DFT results

Compound, Space group, Method, Excess of the least direct gap over the band gap by DD-r2SCANH [eV]
CaSO4 (calcium sulfate), No. 8, DD-r²SCANH, 0.25
ZnAl2Se4, I4122, DD-r²SCANH with spin-orbit coupling, 0.18